When Zn5AlV4 in P1 is calculated with PET-OMat-S (machine-learned potential), the shear modulus (VRH average) is 24.46 GPa, the Hill-averaged Young's modulus is 68.53 GPa, the Poisson's ratio ν_H in the Hill approximation is 0.401, the polycrystalline longitudinal sound velocity is 4.763 km/s, the v_t (polycrystal) is 1.937 km/s and the elastic Debye temperature θ_D is 269.6 K.
When La6Sb2BiAs3 in C2 is calculated with PET-OMat-S (machine-learned potential), the shear modulus (VRH average) is 30.26 GPa, the Hill-averaged Young's modulus is 76.53 GPa, the highest zone-center phonon frequency of the computed cell is 149.9 cm^-1, the mixing energy relative to La3SbAs2 and La3SbBi2 in the Immm structure is 9.713 meV/atom, the Poisson's ratio ν_H in the Hill approximation is 0.265 and the polycrystalline longitudinal sound velocity is 3.841 km/s.
We ran PET-MAD-S 1.6 (machine-learned potential) on TiW2SiC4 in P3m1 and found that its shear modulus (VRH average) is 71.88 GPa, its Hill-averaged Young's modulus is 193.0 GPa, its C11 is 281.9 GPa, its C12 is 120.5 GPa, its C13 is 177.3 GPa and its C33 is 375.6 GPa.
When pyrite-type MgSe2 in Pa-3 is calculated with PBEsol, the shear modulus (VRH average) is 30.29 GPa, the Hill-averaged Young's modulus is 76.76 GPa, the C11 is 98.05 GPa, the C12 is 33.37 GPa, the C44 is 28.99 GPa and the highest zone-center phonon frequency of the computed cell is 266.4 cm^-1.
When CsBrI2 in R-3m is calculated with vdW-DF-cx, the shear modulus (VRH average) is 5.24 GPa, the Hill-averaged Young's modulus is 13.67 GPa, the C11 is 24.69 GPa, the C12 is 8.51 GPa and the C13 is -1.72 GPa.
When Mo2Co3Ag in P-6m2 is calculated with MACE-MPA-0 (machine-learned potential), the shear modulus (VRH average) is 46.94 GPa, the Hill-averaged Young's modulus is 129.4 GPa, the C11 is 258.2 GPa, the C12 is 179.7 GPa, the C13 is 117.9 GPa and the C33 is 259.6 GPa.
When ScPS2 in Cm is calculated with PET-MAD-S 1.6 (machine-learned potential), the shear modulus (VRH average) is 13.99 GPa, the Hill-averaged Young's modulus is 35.37 GPa, the Poisson's ratio ν_H in the Hill approximation is 0.264, the polycrystalline longitudinal sound velocity is 4.222 km/s, the v_t (polycrystal) is 2.391 km/s and the elastic Debye temperature θ_D is 275.4 K.
We ran PBEsol on ordered GaP0.6Sb0.4 in I-4m2 and found that its shear modulus (VRH average) is 41.19 GPa, its Hill-averaged Young's modulus is 103.0 GPa, its C11 is 132.9 GPa, its C12 is 24.14 GPa and its C13 is 48.82 GPa.
We ran MACE-MPA-0 (machine-learned potential) on ScIn3O6 in R-3 and found that its shear modulus (VRH average) is 58.75 GPa, its Hill-averaged Young's modulus is 155.8 GPa, its C11 is 240.4 GPa, its C12 is 109.7 GPa, its C13 is 114.6 GPa and its C33 is 191.4 GPa.
We ran PET-OMat-S (machine-learned potential) on Sn3As2S6 in P-3 and found that its shear modulus (VRH average) is 14.68 GPa, its Hill-averaged Young's modulus is 38.47 GPa, its C11 is 50.91 GPa, its C12 is 27.25 GPa, its C13 is 24.09 GPa and its C33 is 51.44 GPa.
We ran LDA on SrBaGe in F-43m and found that its shear modulus (VRH average) is 11.03 GPa, its Hill-averaged Young's modulus is 29.02 GPa, its C11 is 51.25 GPa, its C12 is 13.65 GPa, its C44 is 7.60 GPa and its Poisson's ratio ν_H in the Hill approximation is 0.315.
We ran SevenNet-0 (machine-learned potential) on GaHg2AgO4 in I-42m and found that its shear modulus (VRH average) is 9.20 GPa, its Hill-averaged Young's modulus is 26.72 GPa, its C11 is 107.3 GPa, its C12 is 104.3 GPa, its C13 is 85.10 GPa and its C33 is 89.22 GPa.
When LiGePSe in R3m is calculated with PET-OMat-S (machine-learned potential), the shear modulus (VRH average) is 18.46 GPa, the Hill-averaged Young's modulus is 47.64 GPa, the C11 is 78.81 GPa, the C12 is 28.06 GPa, the C13 is 17.27 GPa and the C33 is 62.72 GPa.
When Hf2ScLuGe8 in Cm is calculated with SevenNet-0 (machine-learned potential), the shear modulus (VRH average) is 29.97 GPa, the Hill-averaged Young's modulus is 80.06 GPa, the highest zone-center phonon frequency of the computed cell is 207.8 cm^-1, the mixing energy relative to ScHfGe4 and LuHfGe4 in the Amm2 structure is 1.862 meV/atom, the Poisson's ratio ν_H in the Hill approximation is 0.336 and the polycrystalline longitudinal sound velocity is 3.777 km/s.
We ran PBEsol on HgZn2Se2Te in Cm (remark: doubtful: it relaxed to a cell whose proportions differ from the given one's by over 8%) and found that its shear modulus (VRH average) is 19.34 GPa, its Hill-averaged Young's modulus is 51.69 GPa, its C11 is 79.03 GPa, its C12 is 36.67 GPa, its C13 is 36.30 GPa and its C33 is 100.4 GPa.
We ran PET-OMAD-S (machine-learned potential) on ordered Cd0.2Zn0.8S0.6Te0.4 in R3m and found that its shear modulus (VRH average) is 21.60 GPa, its Hill-averaged Young's modulus is 57.70 GPa, its C11 is 89.54 GPa, its C12 is 44.76 GPa, its C13 is 36.75 GPa and its C33 is 112.0 GPa.